First-principles data

Calculations on NaMgP (P4/nmm) with r²SCAN yield a minimum magnesium–phosphorus bond distance d$_{min}$ of 2.62 Å and a minimum sodium–phosphorus bond distance d$_{min}$ of 2.92 Å. With r²SCAN, we obtain for CePdGa$_3$ (Cmcm) a minimum palladium–gallium bond distance d$_{min}$ of 2.49 Å and a minimum cerium–gallium bond distance d$_{min}$ of 3.13 Å. With r²SCAN, we obtain for VFe$_5$Ni$_6$ (C2/m) a shortest Ni–Ni distance of 2.49 Å, a shortest Fe–Fe distance of 2.50 Å and a minimum vanadium–iron bond distance d$_{min}$ of 2.50 Å. Calculations on Na2HfSnSe4 (P2/m) with r2SCAN+rVV10 yield a minimum hafnium–selenium bond distance d$_{min}$ of 2.66 Å, a minimum sodium–selenium bond distance d$_{min}$ of 2.91 Å and a minimum tin–selenium bond distance d$_{min}$ of 2.92 Å.